Calculated properties

compound  space group  case  functional  remark  result
Tl₂Ga₂AlAs₅  #119  -  DFT (PBEsol)  -  single-crystal elastic constant C44 39.77 GPa; ν_H 0.279; polycrystalline longitudinal elastic wave velocity v_l 4.010 km s⁻¹; shear sound speed (polycrystalline) 2.219 km s⁻¹; Debye temperature (elastic) 250.1 K
CaPtSe6  P-1  -  TASK  doubtful  direction-averaged hole mass m_h (harmonic mean) 0.461 mₑ
CuZnScSe3  Cm  on the lattice of CuZnGaSe3  TASK  -  theoretical minimum direct energy gap 1.738 eV
ZrS2  P63mc  -  r2SCAN+rVV10  -  mean atomic volume 23 Å³ per atom
CaGaP  #129  -  PBEsol+D3(BJ)  -  mean atomic volume 22 Å³ per atom
ordered AlP₀.₄Sb₀.₆  #160  -  DFT-LDA  doubtful: the gap is so narrow that the bands may be inverted  direction-averaged hole mass m_h (harmonic mean) 0.217 mₑ
Sr₂PtZn  #123  -  r2SCAN meta-GGA  -  ρ(300 K) 21 micro-ohm cm
R-diniobium pentoxide  -  +2% axial strain in the [010] direction  r2SCAN meta-GGA  -  average lateral strain -0.551 %
MgRh2PtB  P4/mmm  -  r2SCAN meta-GGA  -  density of states within about 0.2 eV of the Fermi energy 0.702 states/eV per atom; direction-averaged Drude plasma frequency 4.110 eV; ħω_p,ab 4.310 eV; c-axis Drude plasma frequency 3.678 eV; product of resistivity and electron mean free path, averaged over directions 10.74 10⁻¹⁶ Ω m²; ab-plane ρ × λ 9.837 10⁻¹⁶ Ω m²
ReVB₂  #38  -  HSEsol  -  theoretical band gap 0.0 eV
KAuP₂  #8  -  TM  doubtful  m_e* 0.29 mₑ
ErCoCu  #74  -  DFT (PBEsol)  -  ΔE_f -0.2 eV/atom
BiSbTe₃  #10  -  PET-OMAD-S+D3(BJ) (machine-learned potential)  -  lowest optical-branch frequency at the BZ center (negative for an imaginary mode) 41.02 cm⁻¹
In₂GaAl₂Sb₅  #160  under an applied pressure of 2 GPa  r2SCAN meta-GGA  -  lowest optical-branch frequency at the BZ center (negative for an imaginary mode) 27.59 cm⁻¹
MgHfN₂  #141  -  HSE12s  -  theoretical band gap 1.9 eV
NaAgCdGeSe₄  #82  -  HSE06 hybrid DFT  -  theoretical band gap 1.8 eV
CsK₃H₄S₄  #160  -  SevenNet-0 (machine-learned potential)  -  Hill-averaged shear modulus G_H 3.58 GPa; Young's modulus (Voigt–Reuss–Hill average) 9.54 GPa; single-crystal elastic constant C11 18.12 GPa; single-crystal elastic constant C12 12.95 GPa; single-crystal elastic constant C13 6.47 GPa; single-crystal elastic constant C33 8.67 GPa
Zn₃Se₂Te  #44  -  DFT (PBEsol)  -  bulk modulus B_0 59 GPa
PdZnAgCu  #99  -  r2SCAN meta-GGA  -  theoretical band gap 0.0 eV
MgZn₂Ga₂O₆  #160  -  DFT (PBEsol)  -  static dielectric constant κ 12
ordered Hf₀.₇₅Zr₀.₂₅N  #123  -  rev-vdW-DF2  -  mean atomic volume 12 Å³ per atom
AgZn₂AlS₄  #121  -  DFT-LDA  -  direction-averaged hole mass m_h (harmonic mean) 0.510 mₑ
PtTeO₄  #82  -  r2SCAN meta-GGA  without LO-TO splitting  highest-frequency Γ mode without LO–TO splitting 687 cm⁻¹
Cs₂LiInI₄  #10  -  DFT (PBEsol)  without LO-TO splitting  highest-frequency Γ mode without LO–TO splitting 147 cm⁻¹